DFT results

With PBEsol, we obtain for a neutral Cu antisite on the Ir site in CuIrO₄ (space group I4₁md) (24-atom cell, from the pure elements) a formation energy of 2.94 eV.
Calculations on a neutral vacant Y site (site 1 of 3) in Sc₃Y₅As₈ (space group R-3m) (32-atom cell, from the pure elements) with HSE06 (remark: doubtful: it includes the strain energy of another functional's geometry) yield a formation energy of 7.16 eV.
Calculations on a neutral Ta antisite on the Al site in Al₂ZnTa (space group P4/mmm) (32-atom cell, from the pure elements) with MACE-MPA-0 (machine-learned potential) yield a formation energy of 0.35 eV.
Calculations on a neutral Si vacancy (site 1 of 2) in RuNi3Si8 (space group Fmmm) (24-atom cell, from the pure elements) with MS-PBEl (remark: doubtful: it includes the strain energy of another functional's geometry) yield a formation energy of 1.84 eV.